Compound  Symmetry  Method  Remark  ΔH_f [eV atom⁻¹]  expt.
NaBa2Ta3O10  P4/mmm  optB86b-vdW  doubtful: it includes the strain energy of another functional's geometry  -3.04  -
TiFeO3  Cmcm  PBEsol  -  -2.17  TiFeO3 (ilmenite, R-3): formation enthalpy = -1231.9 kJ/mol (298.15 K)